First-principles data

When Hf2TiPt4Sb4 (I-42m, no. 121) is calculated with DFT-HSE06, the calculated Eg (direct) is 1.61 eV, the calculated Eg^SOC is 1.18 eV and the calculated direct gap Eg,dir with spin-orbit coupling included is 1.53 eV.
When MgNi2O4 (I41/amd) is calculated with DFT-HSE06, the calculated Eg (direct) is 2.20 eV.
We ran DFT-r2SCAN on BaFeN3 (Cmcm, no. 63) and found that its calculated Eg (direct) is 0.57 eV.
When NaPbVCl6 (P312) is calculated with DFT-HSE06, the calculated Eg (direct) is 2.86 eV and the calculated Eg^SOC is 2.84 eV.